Calculated properties

With ωB97M-V//ωB97X-D3(BJ), we obtain for the gas-phase dissociation SiH2(NEtMe)⁺ → SiH2⁺ + NEtMe (remark: not checked against measurements) a dissociation energy D_0 of 5.75 eV.
Calculations on the gas-phase dissociation Hacnac⁻ → acnac⁻ + H (parent molecule: 4-methylamino-3-penten-2-one, acnac: the neutral radical of the 4-methylamino-3-penten-2-onato ligand) with ωB97M-V//ωB97X-D3(BJ) (remark: not checked against measurements; more diffuse functions might bind the anion more; the ion is at best metastable; a dipole-bound anion wouldn't show in this basis) yield a dissociation energy D_0 of 1.36 eV.
Calculations on formation of the Co(CO)2(NO)⁻ product ion from gas-phase Co(CO)2(NO)(PH3)⁻ by PH3 loss with ωB97M-V//ωB97X-D3(BJ) (remark: not checked against measurements; spin-contaminated) yield a dissociation energy D_0 of 0.24 eV.
With ωB97M-V//ωB97X-D3(BJ), we obtain for the gas-phase dissociation Ir(OMe)3⁺ → Ir(OMe)2 + OCH3⁺ (rearranged) (remark: not checked against measurements; a ground state's spin is unsure) a dissociation energy D_0 of 2.06 eV.